Calculated properties

SrPd₂ZnGa (#119), neutral interstitial gallium (Gaᵢ), 25-atom cell, from the pure elements | LDA (remark: doubtful: it includes the strain energy of another functional's geometry) | E_form 0.14 eV
Mo₂Si₃C₅ (#44) | r2SCAN+SOC | D(E) averaged from about 0.2 eV below to about 0.2 eV above E_F 0.300 states/eV per atom
La₂RuSi(112̄0) slab (#160), 10.4 Å film | r2SCAN | workfunction 3.01 eV
red lead (#55), beryllium-for-lead substitution (Be(Pb)) (site 2 of 2), 1 in 12 | PBEsol | calculated largest E_g near the Fermi energy 0.966 eV | calculated HOMO-LUMO energy gap ΔE_HL 0.966 eV; vs lab value: undoped Pb3O4 (red lead, P42/mbc): band gap 2.25 eV
HfZrSbAs (P-3m1), neutral Sb interstitial, 32-atom cell | r2SCAN+SOC | D(E) averaged from about 0.4 eV below to about 0.4 eV above E_F 0.380 states/eV per atom
Fe3Al4 (I4/mmm), (100) surface, 4.5 Å film | PBEsol+DMFT | maximum long-time d-shell magnetic moment in the paramagnetic phase 2.228 μB | highest instantaneous on-site magnetic moment of the d electrons 2.538 μB
GaSF (Pnnm), sheet, 3 layers | HISS | average electron effective mass 0.33 mₑ
AuAg(001) slab (#51), 20.0 Å film | PBEsol+D3(BJ) | workfunction 5.07 eV